First-principles data

Formula, Space group, System, Method, Remark, Result
clean TiN(100) surface, -, "ordered monolayer of the carboxylic acid C13H10O2 (R-COOH → RCOO* + ½ H2, R = biphenyl-4-yl), grafting density 3.74 molecules/nm², 1 per simulation cell", rev-vdW-DF2, -, mean number of bonds to the surface 2 per molecule; mean bond length from the molecule's O to the surface's Ti 2.07 Å
amorphous SiO2 surface with an OH density of 4.1 nm⁻², -, "reaction O-H* + Ta(NtBu)(NMe2)3 → O-Ta(NtBu)(NMe2)2* + HNMe2 (Ta(NtBu)(NMe2)3 = (tert-butylimido)tris(dimethylamido)tantalum), 1.45 nm² surface unit cell", r²SCAN+rVV10, one patch of a glass that a learned potential made; the saddle may be that of another motion; the slab has a lower form, Bader charge of the reacting O atom at the transition state -1.57 e; Bader charge of the reacting H atom at the transition state 0.52 e; Bader charge of the reacting Ta atom at the transition state 2.46 e; Bader charge of the reacting N atom at the transition state -1.22 e
gaseous In(OSiH3), -, name: (siloxo)indium, ωB97M-V//ωB97X-D3(BJ), -, In 5s share of the orbital emptied by vertical ionization 61 %; O 2p share of the orbital emptied by vertical ionization 16 %; In 5p share of the orbital emptied by vertical ionization 12 %; root-mean-square radius of the orbital emptied by vertical ionization 1.9 Å
dissociative electron attachment to gas-phase GeBrI3 yielding GeBrI2⁻ + I, -, -, r²SCAN-D4//ωB97X-D3(BJ), not checked against measurements, thermochemical threshold energy at 0 K -1.45 eV
La2C2Cl, #15, "r2SCAN-relaxed structure, b < c < a", r²SCAN with spin–orbit coupling + Boltzmann transport with a constant mean free path, not checked against measurements, "transverse orbital magnetoresistance Δρ/ρ (averaged over three axes, with field times mean free path at 100 T nm) 1.4 %; transverse orbital magnetoresistance Δρ/ρ (averaged over three axes, with field times mean free path at 1000 T nm) 39 %; longitudinal orbital magnetoresistance Δρ/ρ (averaged over three axes, with field times mean free path at 100 T nm) 1.4 %; longitudinal orbital magnetoresistance Δρ/ρ (averaged over three axes, with field times mean free path at 1000 T nm) 33 %"
Rh2Si (rhodium silicide), #62, silicon interstitial, PBEsol + transition-state theory with r²SCAN vibrations, the same calculation in r2SCAN missed its lab check on diffusion in compounds, log10 of the defect's own diffusion coefficient in cm²/s at 300 °C (along b) -6.2
clean Cu(111) surface, -, "reaction HfCp(NMe2)3 → Hf(C5H5)(NMe2)2* + NMe2* (HfCp(NMe2)3 = (cyclopentadienyl)tris(dimethylamido)hafnium) at a full inhibitor layer of acetylacetone (enol) (bound by Hacac → C5H7O2* + ½ H2; 2.7 per nm²), less one molecule per cell,, surface cell area 1.48 nm², p = 10 Pa", transition-state theory on optB88-vdW//r²SCAN+rVV10, "not checked against measurements; an unconfirmed saddle; the inhibitors move aside, over an unknown barrier; the product can fall back, so it assumes a further step that takes 1 s; with estimated vibrations", "log10 of the net rate per site in s⁻¹, ignoring competing reactions (150 °C) -17.6; log10 of the net rate per site in s⁻¹, ignoring competing reactions (250 °C) -17.5; log10 of the net rate per site in s⁻¹, ignoring competing reactions (350 °C) -17.4"
[010](302) symmetrical tilt boundary in rutile-type TiO2, -, -, DFT (r2SCAN), not checked against measurements; may depend on the cell's size; a lower structure may exist; the boundary is a wide layer, "work of separation to the crystal's plain, relaxed faces 2.14 J/m²"
C, #227, "complex of boron on a lattice site and a monovacancy, charge -1, spin 1, about C3v symmetry, nucleus: C with 4 C at 1.54 to 1.56 Å, 2.46 Å from the atom with the most spin, mean of 3 alike", r²SCAN on HSE06 geometries, in a test radical the isotropic part was over 25% off the all-electron value, isotropic ¹³C hyperfine coupling a 14.9 MHz; axial ¹³C hyperfine coupling b (A∥ = a + 2b) 2.00 MHz
α-Al2O3, -, "silicon-for-oxygen substitution, charge state +4, off-site Si (interstitial–vacancy-like), free-carrier scattering neglected, defect concentration 1×10²⁰ cm⁻³", r²SCAN + T-matrix and Boltzmann transport, this method missed its lab check on dopants that give free carriers; the defect's scattering is probably a little low, lattice thermal conductivity at 300 K (perpendicular to c) 24.9 W/(m K); lattice thermal conductivity at 300 K (along c) 25.7 W/(m K)
"vacancy-compensated Be-doped Hf0.5Zr0.5O2 in the antipolar Pbca structure, 3.12% Be on cation sites, 1.56% V_O on O sites", -, "zero stress, one Zr16Hf15BeO63 special quasirandom structure (SQS)", DFT-PBEsol, not checked against measurements, energy relative to the polar Pca21 phase -5.1 meV per formula unit
InGaZnO4 in the amorphous state, -, "In atom (with a share of the trapped electrons; neighbours O at 2.15, 2.29, 2.32 and 2.40 Å; nearest metal Zn at 2.73 Å; 2.06 Å from the defect) at an O vacancy (charge 0; the missing O was bonded to 2 In, 1 Ga and 1 Zn; nearest metals In at 2.1 Å, Zn at 2.2 Å, In at 2.3 Å, Ga at 2.4 Å and Zn at 3.3 Å)", r²SCAN ΔSCF, not checked against measurements; a learned potential made the glass, core-level In 3d binding-energy shift (relative to its element's mean in the defect-free film) -0.53 eV
diamond-cubic Ge, -, "silicon interstitial defect, defects of charge +2 at 1 × 10²⁰ cm⁻³, no scattering by free electrons or holes", r²SCAN + T-matrix and Boltzmann transport, this method missed its lab check on dopants that give free carriers, reduction of the lattice thermal conductivity at 300 K 32 %; added thermal resistivity at 300 K 7.7 m K/kW
AlBrCl on the Al-terminated (110) surface of Al3Ta, -, -, optB88-vdW//rev-vdW-DF2, the same calculation in rev-vdW-DF2 missed its lab check, "formation energy (against Al(s), HBr(g), HCl(g) and H2(g)) -3.46 eV"
a-In–Ga–Zn–O with cation ratio In:Ga:Zn = 1:3:6, -, "Ga atom (neighbours O at 1.83, 1.84 and 1.88 Å; nearest metal Ga at 2.78 Å; 1.69 Å from the defect) with the most spin in its sphere at an O vacancy (charge +1; the missing O was bonded to 2 Ga and 1 Zn; nearest metals Ga at 1.7 Å, Ga at 1.8 Å, Zn at 2.6 Å, Zn at 3.2 Å and Ga at 3.3 Å)", DFT (r2SCAN), a learned potential made the glass; this form is never the stable one in HSE06, net s spin on the atom (in its PAW sphere) 0.043 electrons; net p spin on the atom (in its PAW sphere) 0.081 electrons; net d spin on the atom (in its PAW sphere) 0.014 electrons
a-In–Ga–Zn–O with cation ratio In:Ga:Zn = 3:1:2, -, "Zn atom (bonded to 4 O; to 5 O without the defect; 3.80 Å from the defect) at interstitial H (charge -1; as H on metal; nearest metals Zn at 1.7 Å, Ga at 1.8 Å, In at 2.6 Å, Ga at 3.2 Å and Zn at 3.2 Å)", HSE06 on r²SCAN geometries, such values missed their lab check; a learned potential made the glass; usually not the lowest form at this charge, quadrupole coupling C_Q of ⁶⁷Zn -19.9 MHz